{"compound": "GeTeSe", "space_group": "P1", "system": "at 300 kelvin", "method": "r²SCAN+rVV10", "lattice thermal conductivity [W/(m K)]": 2.3, "isotopically pure lattice thermal conductivity [W/(m K)]": 2.4, "lattice thermal conductivity in 100 nm grains [W/(m K)]": 1.8, "lattice thermal diffusivity [mm²/s]": 1.8, "isochoric heat capacity [MJ/(m³ K)]": 1.28, "heat capacity weighted anharmonic linewidth percent of frequency": 1.6}
{"compound": "VPt8", "space_group": "I4/mmm", "system": "at 300 kelvin", "method": "r2SCAN", "remark": "metallic, and in good metals electrons carry most of the heat; the lattice part leaves out scattering by electrons, so may be too high", "lattice thermal conductivity (a) [W/(m K)]": 3.8, "lattice thermal conductivity (b) [W/(m K)]": 3.8, "lattice thermal conductivity (c) [W/(m K)]": 5.0}
{"compound": "FeIn2PuO8", "space_group": "Cmmm", "system": "at 300 kelvin", "method": "r²SCAN+U", "lattice thermal conductivity [W/(m K)]": 6.4, "isotopically pure lattice thermal conductivity [W/(m K)]": 6.4, "lattice thermal conductivity in 100 nm grains [W/(m K)]": 4.4, "lattice thermal diffusivity [mm²/s]": 2.5, "isochoric heat capacity [MJ/(m³ K)]": 2.61, "heat capacity weighted anharmonic linewidth percent of frequency": 5.4}
{"compound": "CaAl2Te4", "space_group": "P4/nbm", "system": "at 600 kelvin", "method": "r²SCAN+rVV10", "lattice thermal conductivity (a) [W/(m K)]": 0.66, "lattice thermal conductivity (b) [W/(m K)]": 0.66, "lattice thermal conductivity (c) [W/(m K)]": 1.4}
{"compound": "Mg2MnCr3S8", "space_group": "R-3m", "system": "at 300 kelvin", "method": "r2SCAN", "remark": "metallic, and in good metals electrons carry most of the heat; the lattice part leaves out scattering by electrons, so may be too high", "lattice thermal conductivity (a) [W/(m K)]": 9.7, "lattice thermal conductivity (b) [W/(m K)]": 9.7, "lattice thermal conductivity (c) [W/(m K)]": 7.0}
{"compound": "Pd2SnO6", "space_group": "C2/m", "system": "at 600 kelvin", "method": "r²SCAN+rVV10", "lattice thermal conductivity [W/(m K)]": 22, "isotopically pure lattice thermal conductivity [W/(m K)]": 23, "lattice thermal conductivity in 100 nm grains [W/(m K)]": 15, "lattice thermal diffusivity [mm²/s]": 6.9, "isochoric heat capacity [MJ/(m³ K)]": 3.22, "heat capacity weighted anharmonic linewidth percent of frequency": 1.2}
{"compound": "RhSbO4", "space_group": "P21/c", "system": "at 600 kelvin", "method": "r2SCAN", "lattice thermal conductivity (a) [W/(m K)]": 8.7, "lattice thermal conductivity (b) [W/(m K)]": 7.7, "lattice thermal conductivity (c) [W/(m K)]": 9.8}
{"compound": "MnFeSbO6", "space_group": "P42nm", "system": "at 600 kelvin", "method": "r²SCAN+U", "lattice thermal conductivity (a) [W/(m K)]": 10, "lattice thermal conductivity (b) [W/(m K)]": 10, "lattice thermal conductivity (c) [W/(m K)]": 12}
{"compound": "double perovskite Ca2FeSbO6", "system": "at 600 kelvin", "method": "r²SCAN+U", "lattice thermal conductivity (a) [W/(m K)]": 3.3, "lattice thermal conductivity (b) [W/(m K)]": 3.2, "lattice thermal conductivity (c) [W/(m K)]": 3.4}
{"compound": "NiSeO2", "space_group": "P1", "system": "at 600 kelvin", "method": "r²SCAN+U", "lattice thermal conductivity [W/(m K)]": 1.7, "isotopically pure lattice thermal conductivity [W/(m K)]": 1.7, "lattice thermal conductivity in 100 nm grains [W/(m K)]": 1.4, "lattice thermal diffusivity [mm²/s]": 0.64, "isochoric heat capacity [MJ/(m³ K)]": 2.70, "heat capacity weighted anharmonic linewidth percent of frequency": 7.2}
{"compound": "CsZn4(BO3)3", "space_group": "P2/c", "system": "at 600 kelvin", "method": "r2SCAN", "lattice thermal conductivity (a) [W/(m K)]": 0.89, "lattice thermal conductivity (b) [W/(m K)]": 1.3, "lattice thermal conductivity (c) [W/(m K)]": 0.89}
{"compound": "Zn(OH)F (zinc hydroxyfluoride)", "space_group": "Pnma", "system": "at 300 kelvin", "method": "r2SCAN", "lattice thermal conductivity (a) [W/(m K)]": 3.7, "lattice thermal conductivity (b) [W/(m K)]": 5.4, "lattice thermal conductivity (c) [W/(m K)]": 3.1}
{"compound": "HfO2 (hafnium oxide)", "space_group": "Pbca", "system": "at 300 kelvin", "observed": "HfO2 (monoclinic, P21/c): thermal conductivity 1.14 W/(m K)", "method": "r2SCAN", "lattice thermal conductivity (a) [W/(m K)]": 12, "lattice thermal conductivity (b) [W/(m K)]": 11, "lattice thermal conductivity (c) [W/(m K)]": 9.8}
{"compound": "SrCaSb", "space_group": "I4/mmm", "system": "at 300 kelvin", "method": "r²SCAN+rVV10", "lattice thermal conductivity (a) [W/(m K)]": 5.0, "lattice thermal conductivity (b) [W/(m K)]": 5.0, "lattice thermal conductivity (c) [W/(m K)]": 3.0}
{"compound": "Ca3GaAs3", "space_group": "Pnma", "system": "at 300 K", "method": "r2SCAN", "lattice thermal conductivity [W/(m K)]": 2.0, "isotopically pure lattice thermal conductivity [W/(m K)]": 2.0, "lattice thermal conductivity in 100 nm grains [W/(m K)]": 1.6, "lattice thermal diffusivity [mm²/s]": 1.2, "isochoric heat capacity [MJ/(m³ K)]": 1.60, "heat capacity weighted anharmonic linewidth percent of frequency": 1.5}
{"compound": "SrMgNiF6", "space_group": "P-31c", "system": "at 300 kelvin", "method": "r²SCAN+U", "lattice thermal conductivity (a) [W/(m K)]": 4.8, "lattice thermal conductivity (b) [W/(m K)]": 4.8, "lattice thermal conductivity (c) [W/(m K)]": 3.8}
{"compound": "ScGaAl2O6", "space_group": "C2/c", "system": "at 600 kelvin", "method": "r2SCAN", "lattice thermal conductivity [W/(m K)]": 4.6, "isotopically pure lattice thermal conductivity [W/(m K)]": 4.6, "lattice thermal conductivity in 100 nm grains [W/(m K)]": 3.6, "lattice thermal diffusivity [mm²/s]": 1.3, "isochoric heat capacity [MJ/(m³ K)]": 3.51, "heat capacity weighted anharmonic linewidth percent of frequency": 3.5}
{"compound": "beta-barium orthotitanate", "system": "at 300 kelvin", "method": "r2SCAN", "lattice thermal conductivity [W/(m K)]": 1.3, "isotopically pure lattice thermal conductivity [W/(m K)]": 1.3, "lattice thermal conductivity in 100 nm grains [W/(m K)]": 1.1, "lattice thermal diffusivity [mm²/s]": 0.65, "isochoric heat capacity [MJ/(m³ K)]": 1.92, "heat capacity weighted anharmonic linewidth percent of frequency": 4.9}
{"compound": "KMgAs", "space_group": "P4/nmm", "system": "at 300 kelvin", "method": "r²SCAN+rVV10", "lattice thermal conductivity [W/(m K)]": 4.9, "isotopically pure lattice thermal conductivity [W/(m K)]": 5.0, "lattice thermal conductivity in 100 nm grains [W/(m K)]": 3.6, "lattice thermal diffusivity [mm²/s]": 3.3, "isochoric heat capacity [MJ/(m³ K)]": 1.48, "heat capacity weighted anharmonic linewidth percent of frequency": 1.3}
{"compound": "BaGa(BO3)F2", "space_group": "P63/m", "system": "at 300 K", "method": "r2SCAN", "lattice thermal conductivity [W/(m K)]": 2.4, "isotopically pure lattice thermal conductivity [W/(m K)]": 2.4, "lattice thermal conductivity in 100 nm grains [W/(m K)]": 1.9, "lattice thermal diffusivity [mm²/s]": 0.98, "isochoric heat capacity [MJ/(m³ K)]": 2.42, "heat capacity weighted anharmonic linewidth percent of frequency": 2.8}
{"compound": "La2S3", "space_group": "Pnma", "system": "at 300 K", "observed": "La2S3 (phase not stated): thermal conductivity 2.3 W/(m K) (293 K)", "method": "r²SCAN+rVV10", "lattice thermal conductivity (a) [W/(m K)]": 2.6, "lattice thermal conductivity (b) [W/(m K)]": 3.9, "lattice thermal conductivity (c) [W/(m K)]": 2.1}
{"compound": "PtP2O7 (platinum pyrophosphate)", "space_group": "P21/c", "system": "at 600 kelvin", "method": "r2SCAN", "lattice thermal conductivity [W/(m K)]": 3.6, "isotopically pure lattice thermal conductivity [W/(m K)]": 3.6, "lattice thermal conductivity in 100 nm grains [W/(m K)]": 2.6, "lattice thermal diffusivity [mm²/s]": 1.2, "isochoric heat capacity [MJ/(m³ K)]": 2.88, "heat capacity weighted anharmonic linewidth percent of frequency": 3.1}
{"compound": "GaAlSb2", "space_group": "P-4m2", "system": "at 300 kelvin", "method": "r²SCAN+rVV10", "lattice thermal conductivity [W/(m K)]": 42, "isotopically pure lattice thermal conductivity [W/(m K)]": 43, "lattice thermal conductivity in 100 nm grains [W/(m K)]": 9.7, "lattice thermal diffusivity [mm²/s]": 31, "isochoric heat capacity [MJ/(m³ K)]": 1.34, "heat capacity weighted anharmonic linewidth percent of frequency": 0.42}
{"compound": "Sr4Cu2WMoO12", "space_group": "P4/m", "system": "at 300 kelvin", "method": "r2SCAN", "lattice thermal conductivity [W/(m K)]": 2.3, "isotopically pure lattice thermal conductivity [W/(m K)]": 2.3, "lattice thermal conductivity in 100 nm grains [W/(m K)]": 2.0, "lattice thermal diffusivity [mm²/s]": 0.85, "isochoric heat capacity [MJ/(m³ K)]": 2.71, "heat capacity weighted anharmonic linewidth percent of frequency": 4.8}
{"compound": "alpha-Na2PtO3", "space_group": "C2/c", "system": "at 300 K", "method": "r2SCAN", "lattice thermal conductivity [W/(m K)]": 9.9, "isotopically pure lattice thermal conductivity [W/(m K)]": 10, "lattice thermal conductivity in 100 nm grains [W/(m K)]": 7.0, "lattice thermal diffusivity [mm²/s]": 3.4, "isochoric heat capacity [MJ/(m³ K)]": 2.92, "heat capacity weighted anharmonic linewidth percent of frequency": 1.1}
{"compound": "La3BO3N2", "space_group": "Pnma", "system": "at 300 K", "method": "r2SCAN", "lattice thermal conductivity [W/(m K)]": 2.9, "isotopically pure lattice thermal conductivity [W/(m K)]": 2.9, "lattice thermal conductivity in 100 nm grains [W/(m K)]": 2.4, "lattice thermal diffusivity [mm²/s]": 1.3, "isochoric heat capacity [MJ/(m³ K)]": 2.20, "heat capacity weighted anharmonic linewidth percent of frequency": 2.6}
{"compound": "AlCrW2O8", "space_group": "P2/c", "system": "at 300 kelvin", "method": "r²SCAN+U", "lattice thermal conductivity [W/(m K)]": 9.7, "isotopically pure lattice thermal conductivity [W/(m K)]": 9.8, "lattice thermal conductivity in 100 nm grains [W/(m K)]": 5.9, "lattice thermal diffusivity [mm²/s]": 3.4, "isochoric heat capacity [MJ/(m³ K)]": 2.87, "heat capacity weighted anharmonic linewidth percent of frequency": 1.2}
{"compound": "WTe2 (tungsten ditelluride)", "space_group": "R3m", "system": "at 600 kelvin", "method": "r²SCAN+rVV10", "lattice thermal conductivity (a) [W/(m K)]": 13, "lattice thermal conductivity (b) [W/(m K)]": 13, "lattice thermal conductivity (c) [W/(m K)]": 0.90}
{"compound": "Mg2Al2Te2Se3", "space_group": "P-3m1", "system": "at 600 K", "method": "r²SCAN+rVV10", "lattice thermal conductivity [W/(m K)]": 1.6, "isotopically pure lattice thermal conductivity [W/(m K)]": 1.7, "lattice thermal conductivity in 100 nm grains [W/(m K)]": 1.4, "lattice thermal diffusivity [mm²/s]": 1.1, "isochoric heat capacity [MJ/(m³ K)]": 1.56, "heat capacity weighted anharmonic linewidth percent of frequency": 7.7}
{"compound": "Cs2CaH4", "space_group": "I4/mmm", "system": "at 300 kelvin", "method": "r2SCAN", "lattice thermal conductivity (a) [W/(m K)]": 4.5, "lattice thermal conductivity (b) [W/(m K)]": 4.5, "lattice thermal conductivity (c) [W/(m K)]": 1.9}
{"compound": "4H-barium manganite", "space_group": "P63/mmc", "system": "at 300 kelvin", "method": "r²SCAN+U", "lattice thermal conductivity (a) [W/(m K)]": 6.6, "lattice thermal conductivity (b) [W/(m K)]": 6.6, "lattice thermal conductivity (c) [W/(m K)]": 7.1}
{"compound": "SrCaAuAs", "space_group": "F-43m", "system": "at 300 kelvin", "method": "r²SCAN+rVV10", "lattice thermal conductivity [W/(m K)]": 1.1, "isotopically pure lattice thermal conductivity [W/(m K)]": 1.1, "lattice thermal conductivity in 100 nm grains [W/(m K)]": 0.90, "lattice thermal diffusivity [mm²/s]": 0.69, "isochoric heat capacity [MJ/(m³ K)]": 1.61, "heat capacity weighted anharmonic linewidth percent of frequency": 6.2}